r2SCAN run on Mg2PtSn(110) surface (P4/mmm), 6.6 Å thin film finished: calculated bandgap energy = 0.00 eV
HSE06 run on LiBaBiI5Cl (P1) finished: calculated bandgap energy = 3.28 eV